DFT results

According to PBEsol+DMFT, the (110) surface of GdPd2In in Fm-3m (7.1 Å film) has a largest lasting moment of a d shell in the paramagnet of 0.019 μB, a largest instantaneous moment of a d shell of 0.724 μB and a mass enhancement of the quasiparticles of 1.007.
At the PBEsol+DMFT level, rhombohedral LiFeHfTiO6 in No. 146 shows a largest lasting moment of a d shell in the paramagnet of 4.679 μB and a largest instantaneous moment of a d shell of 4.711 μB.
According to PBEsol+DMFT, a neutral missing iridium atom (next to 8 Ir and 5 Si) in orthorhombic Ir3CoSi2 in No. 26 (24-atom supercell) has a largest lasting moment of a d shell in the paramagnet of 0.540 μB and a largest instantaneous moment of a d shell of 1.497 μB.
According to PBEsol+DMFT, hexagonal Mn5Si3 in No. 193 has a largest lasting moment of a d shell in the paramagnet of 0.935 μB and a largest instantaneous moment of a d shell of 2.156 μB.
According to PBEsol+DMFT, tetragonal CaFeNiAs2 in No. 119 (remark: not the ground state) has a largest lasting moment of a d shell in the paramagnet of 1.512 μB and a largest instantaneous moment of a d shell of 2.146 μB.
At the PBEsol+DMFT level, a zinc substitutional on manganese (site 2 of 3) in monoclinic Mn4CrO8 in No. 12 (substitution level 1/8) (remark: not the ground state) shows a largest lasting moment of a d shell in the paramagnet of 4.801 μB and a largest instantaneous moment of a d shell of 4.821 μB.
At the PBEsol+DMFT level, an indium substitutional on silicon in Cr3Si-type trimolybdenum silicide (with 25% indium) shows a largest lasting moment of a d shell in the paramagnet of 0.041 μB and a largest instantaneous moment of a d shell of 1.749 μB.
According to PBEsol+DMFT, a cadmium substitutional on molybdenum in β-Mn-type Mo3Al2C (substitution level 1/12) has a largest lasting moment of a d shell in the paramagnet of 0.136 μB and a largest instantaneous moment of a d shell of 1.767 μB.
According to PBEsol+DMFT, the (101) surface plane of tetragonal Ni4Zn in No. 87 (8.9 Å thick layer) has a largest lasting moment of a d shell in the paramagnet of 0.539 μB, a largest instantaneous moment of a d shell of 1.011 μB and a mass enhancement of the quasiparticles of 2.496.
According to PBEsol+DMFT, CoPtCu4Al in Pm has a largest lasting moment of a d shell in the paramagnet of 1.178 μB, a largest instantaneous moment of a d shell of 1.718 μB and a mass enhancement of the quasiparticles of 2.051.
According to PBEsol+DMFT, Zn-kapellasite (H6Cu3ZnO6Cl2) has a largest lasting moment of a d shell in the paramagnet of 0.879 μB and a largest instantaneous moment of a d shell of 0.947 μB.
At the PBEsol+DMFT level, the (11-20) surface plane of trigonal CsScMnBr6 in No. 149 (10.2 Å thick layer) shows a largest lasting moment of a d shell in the paramagnet of 4.873 μB and a largest instantaneous moment of a d shell of 4.886 μB.
According to PBEsol+DMFT, I substituting for S (site 3 of 8) in NbSn3S8 in P3m1 (1 in 24) (remark: doubtful: the cells may differ in a second way, such as a distortion that only some of them made, so their differences needn't come from the stated change) has a largest lasting moment of a d shell in the paramagnet of 0.348 μB.
According to PBEsol+DMFT, a neutral missing oxygen atom (2-fold site) in α-ferrous sulfate (36-atom supercell) has a largest lasting moment of a d shell in the paramagnet of 3.883 μB and a largest instantaneous moment of a d shell of 3.899 μB.
According to PBEsol+DMFT, FeCoNi4S8 in I-4m2 has a largest lasting moment of a d shell in the paramagnet of 0.424 μB and a largest instantaneous moment of a d shell of 1.905 μB.
At the PBEsol+DMFT level, the (100) surface plane of orthorhombic VW3N4 in No. 44 (5.7 Å thick layer) shows a largest lasting moment of a d shell in the paramagnet of 0.713 μB, a largest instantaneous moment of a d shell of 1.860 μB and a mass enhancement of the quasiparticles of 1.276.